Calculations on SiGe (space group P3m1) (at 3 GPa) with GGA-PBEsol yield a (V − V_0)/V_0 of -3.346 %.

With GGA-PBEsol, we obtain for GeSi₃ (space group P3m1) (at 4 GPa) a (V − V_0)/V_0 of -4.065 %.